Calculated properties

4H-SiC (space group P63mc), Ir on Si's site, 4H polytype, charge -1, spin 1, on the hexagonal site of Si, about Cs symmetry, nucleus: Si with 4 C at 1.85 to 1.90 Å, 3.11 Å from the atom with the most spin, mean of 2 alike by HSE06 (remark: the ground state is unsure; the isotropic part lacks core polarization) → Fermi-contact hyperfine coupling a for silicon-29 -14.0 MHz, b(²⁹Si) (A∥ = a + 2b) -0.70 MHz